First-principles data

At the r²SCAN-D4//ωB97X-D3(BJ) level, the gas-phase oxidative addition CuCl + N2H4 → Cu(NH2)2Cl (remark: the same calculation in ωB97M-V missed its lab check on transition metals' reaction enthalpies; spin-contaminated) shows an enthalpy change from reactants to products at 298 K of -108.2 kJ/mol.

At the HSE06 on r²SCAN+rVV10 geometries level, a free-standing (100) film of 6 cation layers cut from monoclinic (P21/c) ZrO2 (with 1 HF taken up on each face per 28 Å² cell) (remark: not checked against measurements; sensitive to the arrangement of H; the k-mesh can miss a band edge) shows an ionisation energy (mean of both faces) of 9.05 eV, an average electron affinity (EA) of the top and bottom surfaces of 3.68 eV and a calculated VBM–CBM gap (counting any surface states) of 5.37 eV.

At the PBEsol level, layered hexagonal (held flat) GaN with Sc on 25% of the cation sites, with the dopants filling whole columns along c (stress-free, Ga36Sc12N48 cell) (remark: the same calculation in HSE06 missed its lab check) shows a calculated VBM–CBM gap (counting any defect levels) of 1.48 eV.

According to HSE06 on r²SCAN+rVV10 geometries, a vacancy of N at the 180° domain wall on (10-10) in wurtzite GaN (the zigzag inversion boundary IDB*, charge +3, one defect per 99 Å² of wall, wall moving held flat) (remark: not checked against measurements; uncorrected for its images' field, which can attract the wall) has an activation energy for the domain wall to step through the defect (easier direction) of 2.322 eV, a barrier to the wall stepping through the defect in the less favorable direction of 3.153 eV, a maximum cumulative energy rise as the domain wall passes the defect, easier direction of 3.900 eV and an overall activation energy for the domain wall to cross the defect, harder direction of 3.956 eV.

According to RPBE//rev-vdW-DF2, the splitting of SiH2N(CH3)2* into N(CH3)2* and SiH2* on the NbSi2(10-12) surface with silicon as the outermost layer (remark: the barrier may be too low, as DFT didn't follow the whole path) has an activation barrier relative to the adsorbed reactant of 0.53 eV.

According to DLPNO-CCSD(T)/CBS//B3LYP-D4 plus ωB97M-V/SMD solvation, Si-Si scission by HF2⁻(aq) (Si model cluster: SiH2F-SiH3) (1 M etchant, 3 more waters treated explicitly, associative channel, distinct from the lowest-lying path found) (remark: this method missed its lab check; rough, as a constrained structure stands in for a saddle) has a Gibbs free energy of activation ΔG‡ at 25 °C for the greatest climb from the reactants or any previously reached minimum of 81.6 kJ/mol.

According to rev-vdW-DF2, SiH2SiH2 adsorbed on the Mo (111) facet (remark: this method missed its lab check) has a reaction energy of formation from gaseous SiH4 and gaseous H2 of -3.17 eV.

According to CCSD(T)//PBE0-D3(BJ), the gas-phase reaction PtHMe(cod) → Pt(cod) + CH4 (cod: 1,5-cyclooctadiene) (remark: not checked against measurements) has a reaction enthalpy change, ΔH_rxn (298 K) of 158.9 kJ/mol.

According to RPBE//rev-vdW-DF2, SiCl2I2_ads → SiCl2I_ads + I_ads on silicon-terminated tetragonal WSi2(112) has an apparent activation energy relative to the gas-phase reactant of -0.44 eV.

According to rev-vdW-DF2//r²SCAN+rVV10, the vacancy left by removing a top Cu atom (originally bonded to 3 Cl) and 1 Cl on CuCl (110) surface (1.60 nm^2 surface supercell) (remark: not checked against measurements; the whole slab distorted, so it may not be the real surface) has a change in energy once the other metal atoms can change sites of -0.13 eV.

At the r²SCAN+rVV10//rev-vdW-DF2 level, MoO2Cl2 adsorbate on Mo5Si3(110), Si-terminated (remark: the same calculation in rev-vdW-DF2 missed its lab check on binding energies) shows an adsorption free energy in the harmonic approximation at 200 °C and 10 Pa of -1.51 eV, an adsorption free energy in the harmonic approximation at 300 °C and 10 Pa of -1.21 eV and an adsorption free energy in the harmonic approximation at 400 °C and 10 Pa of -0.91 eV.

According to r2SCAN, a Ta-on-Ti substitution (TaTi) in hexagonal Ti5Si3 (No. 193) (energetically preferred site among the inequivalent ones) (remark: not checked against measurements) has a solution energy of Ta relative to bulk Ta and bulk Ti of 0.30 eV.

At the transition-state theory on optB88-vdW//r²SCAN+rVV10 level, the reaction O-[C2H6ClSi]* + MoO2Cl2 → O-MoO2Cl* + [C2H6ClSi]Cl at a full inhibitor layer of dichlorodimethylsilane (bound by SiMe2Cl2 + H* → SiC2H6Cl* + HCl; 3.6 per nm²) on amorphous Al2O3 with 7.2 OH/nm² (1.11 nm² periodic slab, gas held at 10 Pa) (remark: not checked against measurements; one patch of a glass that a learned potential made; the slab has a lower form; with estimated vibrations) shows a log10 of the site-normalized net reaction rate in s⁻¹ at 250 °C, with competing channels neglected of -16.7, a log10 of the site-normalized net reaction rate in s⁻¹ at 400 °C, with competing channels neglected of -13.1 and a log10 of the site-normalized net reaction rate in s⁻¹ at 550 °C, with competing channels neglected of -10.7.

According to r2SCAN, Al vacancy at an APB lying on the (112) plane in cubic RuAl (No. 221) (R = 1/2[11-1], after in-plane sliding away from the ideal structure) (remark: this method probably overstates the magnetism) has a relaxation volume far from the fault of -4.5 Å^3.

According to HSE06, the Mg–O complex (MgSi–ON) in β-Si3N4 (charge 0, spin 1/2, on the N site with 3 Si at a mean 1.74 Å, about C1 symmetry, nucleus: N with 3 Si at 1.74 to 1.77 Å, 2.85 Å from the atom with the most spin) has a p-orbital spin population in the atom's PAW sphere of 0.067 electrons.

According to RPBE, Ru_ad on Ru/Si-terminated RuSi(211) (CsCl type) (unreconstructed) (remark: not checked against measurements; its lowest form is Ru on Si's site plus Si adatom; uses lower magnetic states in which it wasn't relaxed; this ideal face wouldn't be stable in equilibrium) has an effective formation energy at 300 °C relative to the stoichiometric bulk crystal of 1.86 eV.

According to r²SCAN+rVV10, Cu grown pseudomorphically on Ag(110) (remark: this method missed its lab check on wetting; two layers have merged into one denser, buckled layer) has a formation energy per atom of monolayer 2 relative to the unstrained bulk metal of 0.34 eV and a formation energy per atom of monolayer 3 relative to the unstrained bulk metal of -0.02 eV.

At the PBEsol level, Fe on Ni's site in NiSi2 (Fm-3m) (remark: not checked against measurements) shows a V_rel of -4.7 Å^3, a biaxial strain coefficient of the formation energy, (001) plane, tensile strain positive of 27 meV/% and a dE_f/dε (uniaxial stress ∥ [100], tensile ε > 0) of 8 meV/%.

According to r²SCAN + T-matrix and Boltzmann transport, Mg on Ga's site in ZnInGaO4 (R3m) (ordered model, charge -1, no free-carrier scattering, 1e20 defects/cm³, averaged over directions) (remark: this method missed its lab check on dopants that give free carriers; the real, disordered material conducts heat much less well) has a lattice thermal conductivity at 300 K with defect scattering from the mass difference only of 24.2 W/m-K.

According to r²SCAN+rVV10, the reaction HfCl4 → HfCl3* + Cl* at a full inhibitor layer of butyl(dimethylamino)dimethylsilane (bound by SiMe2(nBu)(NMe2) → SiC8H20N* + ½ H2; 1.3 per nm²), less one molecule per cell, on clean Cu(111) surface (simulation cell cross-section 1.48 nm²) (remark: not checked against measurements) has an apparent activation energy relative to the separated reactants of -1.43 eV, a ΔE‡ (from the adsorbed state) of 0.11 eV, a shift of the transition-state energy by the inhibitor, inhibited less uninhibited surface, each at its best site of -0.32 eV and a ΔE_rxn (separated reactants → adsorbed products) of -1.49 eV.

According to RPBE on rescaled rev-vdW-DF2 geometries, one Ni dopant at a first-layer Ru lattice site of the Ru(0001) slab (remark: the same calculation in rev-vdW-DF2 missed its lab check on pure metals) has a substitution energy relative to bulk Ru and ferromagnetic bulk Ni of -0.04 eV and an impurity segregation energy, E(this site) − E(same site type 4.2 Å deep) of -0.33 eV.

According to CCSD(T)//ωB97X-D3(BJ), gaseous IrCl3Br (name: bromotrichloroiridium) (remark: not checked against measurements; a ground state's spin is unsure) has a VIE of 10.24 eV, an ionization energy (adiabatic) of 9.15 eV, an E(neutral) − E(anion) with both at the neutral equilibrium geometry of 4.38 eV and an EA (adiabatic) of 4.63 eV.

According to B2GP-PLYP-D3(BJ)//ωB97X-D3(BJ), the gas-phase dissociative ionization e⁻ + GaMe3(AsH3) → GaMe3⁺ + AsH3 + 2 e⁻ (remark: not checked against measurements) has a minimum energy thermochemically required for the reaction at 0 K of 8.82 eV.

According to a collision-limit estimate on CCSD(T)//PBE0-D3(BJ), the gas-phase reaction AlH2(OH) → AlH(OH) + H (remark: not checked against measurements) has an upper-limit estimate of log10(k∞ / s⁻¹) at T = 200 °C of -22.6, an upper-limit estimate of log10(k∞ / s⁻¹) at T = 300 °C of -15.7 and an upper-limit estimate of log10(k∞ / s⁻¹) at T = 400 °C of -10.9.

At the PBEsol level, randomly placed Si atoms on Os sites in OsSi (Pm-3m) (6.1 per 100 lattice sites, or 12% of the Os sites) (remark: many defects may have changed form on relaxing) shows an rms displacement u_rms of atoms from their lattice sites of 0.27 Å and a largest principal strain against the perfect crystal at equal volume (in any cell, uncertain by up to 2 points) of 0.8 %.

According to r2SCAN, an O atom (bonded to 2 In and 1 Ga; 3.33 Å from the defect) at an O vacancy holding one H (charge -1; as H on metal; the missing O was bonded to 3 In; nearest metals In at 2.1 Å, In at 2.1 Å, In at 3.1 Å, In at 3.6 Å and Ga at 3.7 Å) in a-In–Ga–Zn–O with cation ratio In:Ga:Zn = 10:1:1 (remark: not checked against measurements; a learned potential made the glass; it may ionize in a larger cell; metals trap two of the electrons, and in HSE06 such forms are almost never as stable as charge +1; includes a lasting rearrangement of the glass; without the cell's charged background, about 0.2 eV higher per unit of positive charge; with the core hole its sign may differ) has an initial-state chemical shift of the O 1s binding energy from its mean in the defect-free film of -0.07 eV and an initial-state O 1s core-level binding energy shift relative to the same atom in the defect-free structure of -0.22 eV.

According to rev-vdW-DF2//r²SCAN+rVV10, the etch step (*O)3Si(CH3) + HF(g) + H2O(g) → (*O)2SiF(CH3) + *OH + H2O(g) (HF breaking the Si-O back bond, with H2O as the proton's relay) on amorphous SiO2 with 4.1 Si-CH3 per nm² (at the Si that starts bonded to O at 1.62, O at 1.64, O at 1.67 and C at 1.85 Å, whose 1.62 Å bond breaks, 1.45 nm² cell) (remark: not checked against measurements; a better way to the gas may need less; may include the release of crowding strain; one patch of a glass that a learned potential made; one site of one small amorphous model) has a desorption energy of the gas-phase product of 0.52 eV.

According to ωB97M-V//r²SCAN+rVV10, the etch step (*Si)GeHCl2 → *SiCl + GeHCl(g) (GeHCl leaving) on Si(111) capped by a monolayer of H, one on each topmost Si (1.15 nm^2 surface supercell) (remark: r2SCAN+rVV10 missed its lab check on barriers) has an activation energy of 1.40 eV, a reverse barrier from an intermediate of 0.66 eV and an overall barrier including desorption (largest rise from any state to a later one) of 1.40 eV.

At the HSE06 (relaxed in HSE06) level, amorphous indium gallium oxide (In:Ga = 3:1) with self-trapped holes forming a peroxide defect of charge +2 (in the few-Å vicinity of a VBM O atom, initially threefold coordinated (Ga 1.82 Å, In 2.06 Å, In 2.10 Å), electron chemical potential at the CBM, w.r.t. the pristine film) (remark: a learned potential made the glass; not checked against measurements, and a related check on crystals missed; one site in one model) shows an E_f (q = +2) of 2.07 eV.

At the HSE06 on r²SCAN+rVV10 geometries level, monolayer WS2 on a polar monolayer of CuBiP2S6 (2×2 on 1×1 cells, the polar layer strained to fit, the polar layer's dipole away from WS2, which lies on its side without the Cu) (remark: not checked against measurements) shows a valence band maximum relative to the vacuum above (at Γ in the supercell's folded zone) of -6.091 eV, a layer 1 contribution to the VBM (layers counted from the bottom) of 6 %, a layer 2 contribution to the VBM (layers counted from the bottom) of 94 %, a conduction band minimum relative to the vacuum above (at K in the supercell's folded zone) of -3.956 eV, a layer 1 contribution to the CBM (layers counted from the bottom) of 90 % and a layer 2 contribution to the CBM (layers counted from the bottom) of 10 %.

At the RPBE//PBE0-D3(BJ) level, the gas-phase reaction cyclo[C(CH2CH3)(SiH3)CHCHCHCH] → cyclo[C(CHCH3)CHCHCHCH] + SiH4 (remark: not checked against measurements) shows a molar enthalpy of reaction at 298 K of 52.3 kJ/mol.

According to r²SCAN-D4//ωB97X-D3(BJ), dissociative electron attachment to gas-phase SbO(OH) yielding O⁻ and Sb(OH) (remark: not checked against measurements) has a minimum energy thermochemically required for the reaction at 0 K of 3.36 eV.